* surface reaction Al(CH3CH(CH2)CH3)3I(ads) → Al(CH3CH(CH2)CH3)2I(ads) + CH3CH(CH2)CH3(ads) on Al3Sc(111) with mixed Al/Sc termination: r2SCAN+rVV10//rev-vdW-DF2 (remark: the same calculation in rev-vdW-DF2 missed its lab check; an adsorbate has partly split) forward activation barrier from the adsorbed reactant 0.49 eV
* hydroxylated bixbyite In2O3(111), with 3.4 bridging OH per nm², after adsorbing 2.3 HF per nm², reaction HF(g) → HF(surface, split or whole), 1.78 nm² cell: RPBE//r2SCAN+rVV10 (remark: not checked against measurements; a rebuilt layer, which a real surface needn't reach) average reaction energy from zero to this coverage -0.93 eV, average reaction energy from 1.1 per nm² to this coverage -0.87 eV
* SiCN cluster model Si(CH3)3-NHSiH3 in the intermediate state of its Si–N bond-breaking reaction with HF2⁻ in water, 3 further explicit waters, etchant at 1 mol/L, associative path; at this point: adduct: B3LYP-D4/C-PCM Si–N_LG distance (LG: leaving group) 2.223 Å, silicon–fluorine distance in the new bond 1.805 Å, angle of the new bond relative to the bond to the leaving group 176 °
* beta-N4Si3 [P63/m, No. 176], Si-site Sb, q = +1, defect density 1×10²⁰ cm⁻³, without phonon-carrier scattering, orientational average: r2SCAN + T-matrix and Boltzmann transport (remark: this method missed its lab check on dopants that give free carriers; the defect's scattering is probably a little low; may not be converged in the phonon mesh; this method makes the pure crystal's conductivity far too high) lattice thermal conductivity κ_L at 300 K including only the force-constant perturbation of the defect 133 W/m·K